Compound	Symmetry	System	Functional	Remark	¹⁴N A-tensor eigenvalue of smallest magnitude [MHz]	¹⁴N HFC principal value Aii (second largest in magnitude) [MHz]	Largest-magnitude principal value of the ¹⁴N hyperfine tensor [MHz]	Core spin-polarisation contribution to the ¹⁴N Fermi contact term [MHz]
GaN	-	Li substitutional on Ga (Li_Ga), charge -1, spin 1/2, about C3v symmetry, nucleus: N with 3 Ga at 1.94 Å, with the most spin	hybrid DFT (HSE06)	-	-6.53	-6.53	103	-37.0
beta-Si3N4	P63/m	B on Si's site next to P on Si's site, charge +1, spin 1/2, about C1 symmetry, nucleus: N with 3 Si at 1.74 Å, 2.83 Å from the atom with the most spin	hybrid DFT (HSE06)	-	0.83	0.84	15.8	-4.82
AlN	-	C–vacancy defect pair (C_N–V_Al), charge -1, spin 1/2, about Cs symmetry, nucleus: N with 3 Al at 1.87 to 1.89 Å, with the most spin	hybrid DFT (HSE06)	this charge is never the stable one	-5.95	-6.11	102	-35.9
Si2N2O	Cmc21	N on O's site, charge +1, spin 1, about Cs symmetry, nucleus: N with 3 Si at 1.70 to 1.74 Å, 2.71 Å from the atom with the most spin, mean of 2 alike	hybrid DFT (HSE06)	HSE06, which gave the structure, may spread the hole too far	1.16	1.39	7.72	-2.08